## PbZn3Se3Te (space group No. 25), on the lattice of PbCd3Se3Te
AM05 results
calculated E_g^dir: 1.505 eV